crystal	symmetry	case	theory	remark	result	measured
Sc2TaNbRu2Fe2	P4mm	periodic 1/1 multilayer	DFT (LDA)	-	magnetic moment 0.00 Bohr magnetons per atom	-
Au2Pd2In3Sn	Pmm2	-	DFT-PBE	-	E_form -0.32 eV per atom	-
PdAu	P-6m2	-	DFT-PBEsol	-	mean density of states in a window of roughly ±0.4 eV centred on E_F 0.679 states/eV per atom	-
BiSbSTe2	-	2D slab	PBE+D3	-	CBM depth below vacuum 4.28 eV	-
Fe2CoPt	Pmmm	-	DFT-PBEsol	-	volume per atom 12.2 Å^3/atom	-
wurtzite GaN	P63mc	-	DFT-PBEsol	-	unit-cell edge length a 3.183 angstrom; unit-cell parameter c 5.186 angstrom; ρ 6.112 g/cm³; average nearest-neighbor distance 1.946 angstrom; mean interatomic distance between gallium and its 4 nearest neighbouring atoms 1.948 angstrom	a = 3.19 Å (300 K), density 6.1 g/cm³ (wurtzite, 300 K)
lead(II) bromide	-	2D slab, two monolayers stacked with a 180° twist, bromine above lead	LDA (VWN)	-	calculated smallest direct gap 2.570 eV	-
TiS2	-	sheet, two layers, turned 180°, S over S	DFT (LDA)	-	calculated band gap 0.00 eV	-
MoSiC2	P6_3mc	-	DFT-PBEsol	-	volume per atom 11.5 Å^3/atom	-
CoNi3Al8	C2/m	-	MACE-MPA-0 (machine-learned potential)	-	volume per atom 15.2 Å^3/atom	-
silver tantalate	R-3c	-	AM05	doubtful: it includes the strain energy of another functional's geometry	E_form -2.02 eV per atom	-
Y2Al2SiGe	C2/m	periodic 2/2 multilayer	DFT-PBE	-	E_form -0.66 eV per atom	-